| crystal | functional | remark | d$_{reactant}$(Ni-P), leaving ligand [Å] | summed Wiberg-Mayer bond order to the departing ligand | reciprocal of the compliance constant of the bond that breaks [N/m] | Σq_Bader over the atoms of the leaving ligand, reactant state [e] | electronic bond dissociation energy without fragment relaxation [kJ mol⁻¹] |
|---|---|---|---|---|---|---|---|
| gas-phase reaction NiCl2(PH3) → NiCl2 + PH3 | PBE0-D3(BJ) | a ground state's spin is unsure | 2.315 | 0.44 | 87 | 0.24 | 110 |